How well do first-principles methods describe LiLa3SnS7 (P63)?

Band gap. Calculations give 3.09 eV with HSE, 3.46 eV with DD-r²SCANH with spin-orbit coupling, 3.14 eV with r²SCANh and 2.46 eV with r²SCAN. Measurements give 2.4 eV (hexagonal).

Density. Calculations give 4.53 g/cm³ with r²SCANh and 4.51 g/cm³ with r²SCAN. In the lab it is 4.631 g/cm³ (hexagonal, calculated from X-ray cell).